Compound & Symmetry & Case & observed & Theory & Remark & Energy of formation [eV/atom] \\
\hline
In2Ga3AlSb6 & P3m1, #156 & - & - & PBEsol & - & -0.07 \\
fluorite-type PtIn2 & - & - & - & WC & doubtful: it includes the strain energy of another functional's geometry & -0.50 \\
Hg3PO4Cl & P213 & - & - & PBE & - & -1.30 \\
NaLi2O3 & Amm2, #38 & - & - & MACE-MPA-0 (machine-learned potential) & - & -1.35 \\
Janus SnSSe & P3m1 & - & - & MACE-MPA-0 (machine-learned potential) & doubtful: it includes the strain energy of another functional's geometry & -0.35 \\
HgZnSSe & P3m1, #156 & - & - & PBEsol & - & -0.41 \\
MgZnTe2 & P-4m2, #115 & - & - & LDA & - & -0.51 \\
Ba3SrTa2O9 & P6_3/mmc, #194 & - & - & MACE-MPA-0 (machine-learned potential) & - & -3.13 \\
TaSi2C2Sn & Imm2, #44 & - & - & optB88-vdW & doubtful: it includes the strain energy of another functional's geometry & 0.29 \\
hexagonal Ni2In & P63/mmc & - & - & SCAN & doubtful: it includes the strain energy of another functional's geometry & 0.01 \\
CaSrZr2O6 & P4/mmm, #123 & - & - & PBEsol & - & -3.30 \\
PbHgTe2 & P3m1 & - & - & PBE+D3 & - & -0.21 \\
HfGeSi2O8 & I-4m2 & - & - & MS2 & - & -2.64 \\
Hf2CN & P4/mmm & - & - & PBEsol & - & -1.57 \\
BaPbO3 & Imma, #74 & starting space group Imma & - & PBEsol & - & -1.79 \\
ZnSnO2 & P4mm & - & - & MACE-MPA-0 (machine-learned potential) & doubtful: it includes the strain energy of another functional's geometry & -1.24 \\
In2GaAlSe6 & R3 & - & - & LDA & doubtful: it includes the strain energy of another functional's geometry & -0.51 \\
PbCd2I6 & R3m, #160 & - & - & r2SCAN+D3(BJ) & doubtful: it includes the strain energy of another functional's geometry & -0.96 \\
NbMo5IrPt & Pmm2, #25 & - & - & revPBE & doubtful: it includes the strain energy of another functional's geometry & -0.15 \\
CdMg3S4 & P3m1, #156 & - & - & PET-OMat-S (machine-learned potential) & - & -1.23 \\
ZrSnSe4 & - & two-dimensional (2D) nanosheet & - & PET-MAD-S 1.6 (machine-learned potential) & - & -0.94 \\
CdSnSTe & R3m, #160 & - & - & PBEsol & - & -0.35 \\
Nb2C & Pbcn, #60 & - & Nb2C (cph metal sublattice): formation enthalpy = -195 kJ/mol (298 K) & MACE-MPA-0 (machine-learned potential) & - & -0.51 \\
Mg6LuSc & P-6m2, #187 & - & - & r2SCAN+rVV10 & doubtful: it includes the strain energy of another functional's geometry & -0.03 \\